Relaxed structures from a DFT study of the recoil ejection of F from the surface of Si(111), with one Cl on each top Si atom, then modified (Cl replaced by F: 0.9 per nm²)

They can include metastable forms, forms that only their symmetry keeps from distorting, and reference structures, such as a clean host or a free molecule. Many lattices were held, and may come from another functional. Learned potentials proposed many of the starting structures, and made any amorphous part.

A slab (8 Cl, 1 F, 9 H and 54 Si atoms), relaxed in r2SCAN with the first 27 atoms held:
72
Lattice="11.531 0 0 -5.7655 9.9861 0 0 0 24.6" pbc="T T F"
H 1.921 1.11 2
H 5.765 1.11 2
H 9.609 1.11 2
H 0 4.439 2
H 3.843 4.439 2
H 7.687 4.439 2
H -1.922 7.767 2
H 1.921 7.767 2
H 5.765 7.767 2
Si 1.922 1.11 3.495
Si 5.765 1.11 3.495
Si 9.609 1.11 3.495
Si 0 4.438 3.495
Si 3.844 4.438 3.495
Si 7.687 4.438 3.495
Si -1.922 7.767 3.495
Si 1.922 7.767 3.495
Si 5.766 7.767 3.495
Si 0 0 4.28
Si 3.844 0 4.28
Si 7.687 0 4.28
Si -1.922 3.329 4.28
Si 1.922 3.329 4.28
Si 5.766 3.329 4.28
Si -3.844 6.657 4.28
Si 0 6.657 4.28
Si 3.844 6.657 4.28
Si -0.001 0 6.631
Si 3.843 0 6.628
Si 7.687 0 6.628
Si 1.922 3.329 6.627
Si 5.765 3.33 6.628
Si 9.608 3.329 6.627
Si -3.845 6.658 6.63
Si -0.001 6.659 6.627
Si 3.843 6.658 6.63
Si 0 2.221 7.411
Si 3.844 2.219 7.414
Si 7.687 2.219 7.414
Si -1.921 5.547 7.41
Si 1.92 5.547 7.411
Si 5.765 5.548 7.419
Si -3.844 8.877 7.419
Si 0 8.878 7.414
Si 3.843 8.877 7.419
Si -0.001 2.219 9.765
Si 3.843 2.219 9.769
Si 7.687 2.219 9.769
Si -1.923 5.548 9.764
Si 1.921 5.548 9.765
Si 5.765 5.547 9.776
Si -3.844 8.877 9.776
Si -0.001 8.876 9.768
Si 3.843 8.877 9.776
Si 1.92 1.112 10.538
Si 5.765 1.109 10.539
Si 9.61 1.112 10.538
Si 0 4.438 10.532
Si 3.84 4.438 10.538
Si 7.691 4.438 10.538
Si -1.921 7.764 10.538
Si 1.92 7.764 10.538
Si 5.765 7.766 10.545
F -0.001 4.439 12.145
Cl 1.906 1.138 12.598
Cl 5.765 1.111 12.599
Cl 9.624 1.138 12.598
Cl 3.811 4.44 12.598
Cl 7.719 4.44 12.598
Cl -1.906 7.74 12.598
Cl 1.905 7.741 12.598
Cl 5.765 7.768 12.605
